Computed values

formula	symmetry	system	theory	remark	result
AlPd8	-	(001)-oriented slab, about 8 Å thick, with In for the outermost Al	HSE06	-	work function 5.0 eV
Cs2MnCl6	Fm-3m	neutral Cs vacancy, 36-atom cell	r2SCAN+rVV10	-	calculated widest gap near the Fermi level 1.398 eV; calculated gap between filled and empty levels 0.000 eV
Ru2CoCu	P-6m2	(11-20) surface, 3.9 Å film	HSE06	-	calculated band gap 0.0 eV
TiW4	I4/m	-	PBEsol	-	bulk modulus 272 GPa
Hg3MgSe2Te2	Pmm2	-	LDA	-	calculated gap between filled and empty levels 0.051 eV
AsBa2	Pnma	neutral barium vacancy (V_Ba) (10-fold site), 24-atom cell, As-rich	PBEsol	-	formation energy -1.1 eV
Ti3Se4	C2/m	(010) surface, 6.9 Å film	PET-MAD-S 1.6 (machine-learned potential)	-	surface energy 0.8 J/m2
Pt13Rh3	Amm2	-	vdW-DF	-	density of states within about 0.4 eV of the Fermi level 1.606 states/eV per atom
Co2Fe (001) surface	C2/m	4.0 Å film	HSE06	doubtful: it includes the strain energy of another functional's geometry	surface energy 2.4 J/m2
Au3Ba2Si	Pmm2	neutral interstitial carbon atom (C_i), 24-atom cell	HSE06	-	density of states within about 0.4 eV of the Fermi level 0.392 states/eV per atom
Al2In2N3P (11-20) surface	P3m1	8.5 Å film	HSE06	-	calculated band gap 1.0 eV
MgS5SeZn5	P3m1	bismuth substituting for selenium (Bi_Se), 1 in 4	MACE-MPA-0 (machine-learned potential)	-	substitution energy 2.7 eV